DFT-r2SCAN gives interstitial Zn in a-SiOₓ with stoichiometry parameter x = 1.75 (charge 0, mean over cells' lowest sites) (remark: not checked against measurements; the glass is a bond-switching model) an E_sol vs. bulk Zn of 1.35 eV and an incorporation energy relative to an isolated Zn atom of -0.12 eV.
RPBE on r²SCAN geometries gives amorphous Zr41Si11N48 with one added Cu atom (relaxed from the largest voids, mean over sites) (remark: not checked against measurements; a learned potential made the glass) an E_sol vs. bulk Cu of 0.75 eV.
DFT-r2SCAN predicts that Cd_i in a-SiN:H ([H] = 20 at.%) (charge +2, Fermi level at mid-gap, mean over cells' lowest sites) (remark: not checked against measurements; the glass is a bond-switching model) has an E_sol vs. bulk Cd of 2.61 eV and an incorporation energy relative to an isolated Cd atom of 1.54 eV.
rev-vdW-DF2 on r²SCAN+rVV10 geometries gives one He atom in Si42C10O64 model of amorphous silicon oxycarbide containing 9 at.% carbon and no hydrogen (at one cell's lowest site, centred 2.97 Å from the nearest atom of the undisturbed glass, closest contacts He to O 2.98 Å and He to O 3.07 Å) (remark: not checked against measurements; the glass is a bond-switching model) an incorporation energy E_inc (free-gas reference, negative means bound) of -0.05 eV.
PBEsol on r²SCAN geometries gives tungsten-site silicon in cubic WN (space group Pm-3m) (remark: not checked against measurements) a solution energy of Si relative to bulk Si and bulk W of 2.15 eV.
RPBE on r²SCAN geometries predicts that copper in an interstitial position in hexagonal NbN (space group P-6m2) (remark: not checked against measurements) has an impurity formation energy of Cu with μ_Cu = E_bulk(Cu) of 6.88 eV.
r²SCAN+rVV10 gives one CO2 molecule in borophosphosilicate glass with three B and two P to 14 Si (modelled as Si28B6P4O75) (at one cell's lowest site, centred 2.8 Å from the nearest atom of the undisturbed glass, closest contact O to O 2.78 Å) (remark: not checked against measurements; the glass is a bond-switching model) an incorporation energy E_inc (free-gas reference, negative means bound) of -0.46 eV and a zero-point energy (ZPE) contribution to the energy of solution of 0.04 eV.
PBEsol on r²SCAN geometries predicts that aluminum-site molybdenum in hexagonal AlTi2C (space group P6_3/mmc) (remark: not checked against measurements) has a solution energy of Mo relative to bulk Mo and bulk Al of 2.12 eV.